- Ag2CuAl4 (R3m), -1% biaxial strain in the (0001) plane: HSE06 hybrid DFT (remark: doubtful) density of states within about 0.2 eV of the Fermi energy 0.241 states/eV per atom
- La$_{2}$Ni$_{4}$CoSi$_{3}$ (P$\bar{4}$m2), [100]–[001] shear strain: +5.4%: MS1 density of states within about 0.2 eV of the Fermi energy 0.726 states/eV per atom, spin polarization ratio near the Fermi energy -6.22 %, maximum atom-resolved spin moment 1.852 Bohr magnetons